Computed values

With HSE06 hybrid DFT, we obtain for Ca1 Co2 Si2 (No. 139) (constrained to the CaAg₂Si₂ lattice) a density of states within about 0.2 eV of the Fermi level of 0.328 states/eV per atom, a spin polarisation near the Fermi level of 4.58 % and a largest spin moment on one atom of 1.757 μB.